Compound  Space group  Case  Theory  Result
RbMnP  P4/nmm, tetragonal  -  DFT-r2SCAN  V/N 28.0 Å³/atom
potassium tantalum oxide  Pm-3m, cubic  Pt_Ta center, 1 out of 7  DFT-r2SCAN  total spin moment ms of the cell 0.999 μB; maximum site-projected spin moment 0.341 μB